r²SCAN gives the lanthanum scandium rhodium silicide LaScRhSi₂ in I4̄m2, #119 a free-carrier plasma energy without interband screening of 3.03 eV, a smallest principal Drude plasma energy ħω_p of 2.64 eV, an energy of the lowest-lying plasmon of 15.15 eV, a solar absorptance αs (opaque) of 50 %, a light transmittance τv of a 10 nm layer of 20 % and a bandwidth of hyperbolic dispersion of 0.00 eV.
r²SCAN predicts that the barium carbide BaC₆ in P6₃/mmc, #194 has a cell volume per atom of 12 Å³/atom.
r2SCAN shifted to the HSE06 gap gives the bismuth oxide BiO₂ in Pmc2₁, #26 a calculated absorption onset energy minus bandgap of 0.30 eV, a direct optical absorption onset E_onset at 10 μm⁻¹ of 2.27 eV, a linear absorption coefficient (direct transitions, 589 nm) of 2.0 per μm and a η_max of an ideal 0.5 μm thick solar cell (direct transitions only) of 17.3 %.
r²SCAN predicts that the nickel palladium selenide NiPd₅Se in P4/mmm, #123 has a shortest Pd–Se bond length of 2.55 angstrom, a shortest Ni–Pd bond length of 2.72 angstrom and a NN Pd–Pd separation of 2.72 angstrom.
r²SCAN gives intermetallic SrNiGa₄ in Cmcm, #63 an interband imaginary permittivity ε″ at 0.5 eV of 94, an interband imaginary permittivity ε″ at 0.75 eV of 57, an interband imaginary permittivity ε″ at 1 eV of 44, an interband imaginary permittivity ε″ at 1.25 eV of 40, an interband imaginary permittivity ε″ at 1.5 eV of 34 and an interband imaginary permittivity ε″ at 2 eV of 21.
r²SCAN gives AgSbOSe in P4/nmm, #129 an O 2p orbital occupancy per atom of 4.9, an occupied O 2p band center relative to the valence band maximum of -5.05 eV, a Se 4p orbital occupancy per atom of 4.8 and an occupied Se 4p band center relative to the valence band maximum of -2.61 eV.
r²SCAN predicts that intermetallic Zr₆IrSn₂ in P6̄2m, #189 has a stiffness coefficient c11 of 188 GPa, a stiffness coefficient c12 of 79.8 GPa, a stiffness coefficient c13 of 95.7 GPa, a stiffness coefficient c33 of 152 GPa and a stiffness coefficient c44 of 73.1 GPa.
r2SCAN+rVV10 gives C₆H₁₂N₅NaO₅ in P1̄, #2 a stiffness coefficient c45 of 2.3 GPa, a stiffness coefficient c46 of -0.6 GPa and a stiffness coefficient c56 of -4.2 GPa.
r²SCAN predicts that Mn3P in I-4 has a R at λ = 450 nm of 48 %, a R at λ = 550 nm of 51 %, a R at λ = 633 nm of 54 % and a R at λ = 650 nm of 54 %.
r2SCAN with spin–orbit coupling predicts that C₁₅H₁₂BF₄N₃O in P1̄, #2 has a valence-band spin-splitting energy of 0.00 meV, a spin-splitting coefficient αVB of 0.00 eV Å, a conduction-electron spin splitting of 0.00 meV and a k-linear conduction-band spin-splitting coefficient of 0.00 eV Å.
r²SCAN predicts that Os₂VNbLi₂Ge₂ in P4̄m2, #115 has a me* (DOS) of 0.65 m0, a conduction-band effective DOS at 300 K of 1.3e+19 cm⁻³, an energy separation between the two lowest conduction bands of 0.08 eV, a hole eff. mass of 0.49 m0, an effective hole mass for density of states calculations of 0.76 m0 and a hole effective density of states (Nv) at 300 K of 1.7e+19 cm⁻³.
r²SCAN predicts that intermetallic ScCo₂Ga in Fm3̄m, #225 has a cell volume per atom of 13 Å³/atom.
r²SCAN predicts that the bismuth titanium ruthenium oxide Bi₆Ti₃RuO₁₈ in P1, #1 has a free-carrier plasma frequency of 0.73 eV, a vF,rms of 1.26 ×10⁵ m/s, a ρ0 × λ of 126 ×10⁻¹⁶ Ω m², a minimum plasma energy ħω_p of 0.06 eV, a maximum Drude plasma frequency of 0.92 eV and a resistivity × MFP along the best axis of 75.7 ×10⁻¹⁶ Ω m².
r2SCAN+rVV10 gives C₁₀H₁₁BrO₃ in Cc, #9 a valence-band hole effective mass at an angle of 4° to a of 4.5 m0 and a m* of holes at 4° from the normal to (001) of 22 m0.
r2SCAN+rVV10 predicts that antifluorite Li₂Po has a ΔHf of -1.0 eV/atom.
r²SCAN predicts that Na2SnSi2O7 in P-1 has a Sn 5s orbital occupancy per atom of 0.6, an occupied Sn 5s band center relative to the valence band maximum of -7.09 eV, a Sn 5p orbital occupancy per atom of 0.9, an occupied Sn 5p band center relative to the valence band maximum of -4.40 eV, a Si 3p orbital occupancy per atom of 0.9 and an occupied Si 3p band center relative to the valence band maximum of -3.94 eV.